DFT results

## Nb5Fe6Al [Immm]
r²SCAN results
ρλ along the worst axis: 25.4 ×10⁻¹⁶ Ω m²

## orthorhombic InNb$_{12}$Pd$_{3}$ [Pmmm, No. 47]
r²SCAN results
ρλ along the worst axis: 21.8 ×10⁻¹⁶ Ω m²

## orthorhombic Ce$_{2}$PbZn$_{5}$ [Cmcm, No. 63]
r²SCAN results
ρλ along the worst axis: 76.4 ×10⁻¹⁶ Ω m²
transport spin polarization: -22 %

## rhombohedral BiCu$_{6}$Pd$_{12}$ [R$\bar{3}$, No. 148]
r²SCAN results
ρλ along the worst axis: 17.5 ×10⁻¹⁶ Ω m²

## monoclinic BiGeLa$_{4}$S$_{2}$ [P2/m, No. 10]
r²SCAN+rVV10 results
ρλ along the worst axis: 33.0 ×10⁻¹⁶ Ω m²

## trigonal CGaMnTi [P$\bar{3}$m1, No. 164]
r²SCAN results
ρλ along the worst axis: 99.8 ×10⁻¹⁶ Ω m²

## monoclinic Ni$_{2}$SY$_{8}$ [C2/m, No. 12]
r²SCAN results
ρλ along the worst axis: 76.2 ×10⁻¹⁶ Ω m²

## monoclinic CaIrZn [C2/m, No. 12]
r²SCAN results
ρλ along the worst axis: 70.1 ×10⁻¹⁶ Ω m²

## orthorhombic Ga$_{3}$PdSr [Cmcm, No. 63]
r²SCAN results
ρλ along the worst axis: 26.6 ×10⁻¹⁶ Ω m²

## tetragonal CoIr$_{9}$Rh$_{2}$ [P4/mmm, No. 123]
r²SCAN results
ρλ along the worst axis: 9.54 ×10⁻¹⁶ Ω m²

## tetragonal BBaIr [P4/nmm, No. 129]
r²SCAN+rVV10 results
ρλ along the worst axis: 102 ×10⁻¹⁶ Ω m²

## Y2RuAl3 [P63/mmc]
r²SCAN results
ρλ along the worst axis: 36.4 ×10⁻¹⁶ Ω m²